Simulation summary

At the r²SCAN+rVV10 level, the reaction GeH3CH3(g) → GeH2CH3* + H* (dissociative adsorption) at the two atoms of one dimer (bare Si and bare Si) on clean Si(001)-(2×1) (2.36 nm² cell) shows a Ge-Si distance at the transition state (a bond that the reaction forms) of 2.97 Å, a H-Si distance at the transition state (a bond that the reaction forms) of 1.58 Å, a Ge-H distance at the transition state (a bond that the reaction breaks) of 1.86 Å and a lower bound on the transition state's imaginary frequency of 128 cm-1.

According to r²SCAN+rVV10, the etch step (*Si)2GeCl2 → the surface without it + GeCl2(g) (GeCl2 leaving; once the site has reacted with 1 Cl2) on Si0.5Ge0.5(100) (2×1) reconstruction with one Cl on each atom of the dimers (at a site where one Ge atom starts bonded to Cl at 2.14, Cl at 2.24, Si at 2.37, Si at 2.46 Å, 1.22 nm² cell) (remark: includes the strain of a crowded layer; one random arrangement of the alloy) has a Ge-Si distance at the transition state (a bond that the reaction breaks, shorter of two) of 2.80 Å, a Ge-Si distance at the transition state (a bond that the reaction breaks, longer of two) of 4.15 Å and a lower bound on the transition state's imaginary frequency of 31 cm-1.